DFT results

revPBE run on B2 GaRu finished: incompressibility = 178 GPa
PET-OMat-S (machine-learned potential) run on Nb3TaC4 in R-3m finished: incompressibility = 292 GPa
PET-OMAD-S (machine-learned potential) run on wurtzite CdO finished: incompressibility = 102 GPa; vs observed: CdO (Fm-3m): bulk modulus 140 GPa
PET-OMAD-S+D3(BJ) (machine-learned potential) run on AsPSeTe2 in R3m, no. 160 finished: incompressibility = 56 GPa
DFT (LDA) run on diamond-cubic Ge in Fd-3m, no. 227 finished: incompressibility = 68 GPa; vs observed: bulk modulus 75.2 GPa (single crystal, 298 K, from single-crystal stiffnesses)
DFT-PBE run on GaN4Sc3 in R-3m, no. 166 finished: incompressibility = 199 GPa
rVV10 run on CuO2Sn in P4mm, no. 99 finished: incompressibility = 40 GPa
DFT-r2SCAN run on AlMgSi in P4/nmm, no. 129, on the lattice of NaAlSi finished: incompressibility = 27 GPa